Calculated properties

r²SCAN gives trigonal Li3NdAs2 (P-3m1, #164) (remark: 4f moments left out) a magnetic moment of 0.00 μ_B/atom.
r2SCAN+rVV10 predicts that hexagonal KTa3Si6N12 (P-62m, #189) has a magnetic moment of 0.00 μ_B/atom.
r2SCAN+U gives rhombohedral Fe2(SeO4)3 (R-3, #148) a magnetic moment of 0.00 μ_B/atom.
r²SCAN gives Y2CoAl (Pnma) a magnetic moment of 0.00 μ_B/atom.
DFT-LDA predicts that orthorhombic Fe2Ni6P (Cmmm, #65) (remark: the magnetic order is undecided) has a magnetic moment of 0.00 μ_B/atom.
r²SCAN predicts that triclinic CsSc3In2Se6 (P-1, #2) has a magnetic moment of 0.00 μ_B/atom.
r²SCAN gives tetragonal ZrAl (P4/mmm, #123) a magnetic moment of 0.00 μ_B/atom.
r²SCAN predicts that Pt10As3Te17 (P-1) has a magnetic moment of 0.00 μ_B/atom.
r²SCAN gives orthorhombic MgSc6C2O6 (Fmmm, #69) a magnetic moment of 0.00 μ_B/atom.
r²SCAN gives monoclinic Rb3BaSrTaO6 (C2, #5) a magnetic moment of 0.00 μ_B/atom.
r2SCAN+rVV10 gives tetragonal CrNb4V2SiO20 (P-4, #81) a magnetic moment of 0.00 μ_B/atom.
r²SCAN predicts that monoclinic BiO2 (P2/c, #13) has a magnetic moment of 0.00 μ_B/atom.